crystal	functional	remark	Gibbs adsorption energy within the harmonic approximation at 200 °C and 10 Pa [eV]	Gibbs adsorption energy within the harmonic approximation at 300 °C and 10 Pa [eV]	Gibbs adsorption energy within the harmonic approximation at 400 °C and 10 Pa [eV]
CO adsorbate on PtSi(011) with Si termination, indexed with axes b < a < c	rev-vdW-DF2	this method missed its lab check on binding energies	0.47	0.69	0.91
Al/Sc-terminated Al3Sc(111) with adsorbed Al(CH3)2Cl	RPBE//rev-vdW-DF2	the same calculation in rev-vdW-DF2 missed its lab check on binding energies; some starts fell apart, so it may be short-lived	0.74	1.00	1.26